compound, space group, measured, theory, remark, energy of formation [eV/atom]
ZrTaGe2Si2, #5, -, vdW-DF-cx, -, -0.48
Cd2Zn3Se2Te3, R3m, -, r²SCAN, -, -0.62
Ga2InN3, #164, -, LDA, doubtful: it includes the strain energy of another functional's geometry, -0.19
TiTaCu6, #25, -, PET-MAD-S 1.6 (machine-learned potential), -, 0.00
Pb2SnSe3, P-3m1, -, r²SCAN, -, -0.59
BiRuAl2O6, R3, -, GGA-PBE, doubtful: it includes the strain energy of another functional's geometry, -1.78
WSi, #65, -, PET-OMat-S (machine-learned potential), -, 0.19
ZrTiN2, P4/mmm, -, PET-OMat-S (machine-learned potential), -, -1.73
RbLaSn2O6, #123, -, PBEsol+D3, doubtful: it includes the strain energy of another functional's geometry, -2.27
ordered Mg0.8Zn0.2O, #139, -, MACE-MPA-0 (machine-learned potential), -, -2.55
Ru4GeSi3, R3, -, r²SCAN, -, -0.54
tetragonal BaTiO3, P4mm, formation enthalpy -3.4405 eV/atom (298 K), GGA-PBE, -, -3.08
CsRbYTlCl6, #216, -, r²SCAN, doubtful: it includes the strain energy of another functional's geometry, -2.22
Ge3Se2Te, #71, -, PET-OMAD-S (machine-learned potential), -, -0.17
Ta4O5S5, #2, -, LAK, doubtful: it includes the strain energy of another functional's geometry, -1.83
Ti2CS2, #139, -, GGA-PBE, doubtful: it includes the strain energy of another functional's geometry, -0.78
ordered In0.5Ga1.5O3, #146, -, SevenNet-l3i5+D3(BJ) (machine-learned potential), -, -1.82
MnCoP, P-62m, -, MACE-MPA-0 (machine-learned potential), -, -0.65
AsZrN2Cl, #119, -, r²SCAN, -, -0.37
Zn4SO7, #216, -, GGA-PBEsol, doubtful: it includes the strain energy of another functional's geometry, -0.95
LuBiSc2O6, #155, -, MACE-MPA-0 (machine-learned potential), -, -3.01
InGaPSb, Cm, -, WC, doubtful: it includes the strain energy of another functional's geometry, -0.15
Ta3SbO10, #99, -, GGA-PBE, -, -2.28
ZrTiS4, P21, -, SevenNet-0 (machine-learned potential), -, -1.27
WMoSe2Te2, #156, -, PBE+D3(BJ), -, -0.38
boron monophosphide (BP), #194, "BP (cubic, F-43m): formation enthalpy -29 kcal/mol (295 K, from violet phosphorus)", rVV10, -, -0.07
CaMgOS, #160, -, MACE-MPA-0 (machine-learned potential), -, -2.18
Sn3S2Se4, #146, -, PBE+D3(BJ), -, -0.41
LiHg2Si2, #127, -, PW91, -, 0.21
Au2HgSiTe4, #121, -, PET-OMAD-S (machine-learned potential), -, 0.00
cobalt monosilicide (CoSi), #225, CoSi (P213): formation enthalpy -100 kJ/mol (298 K), GGA-PBE, -, 0.19
Sr3Zr3In2C2, P-4m2, -, GGA-PBEsol, -, -0.07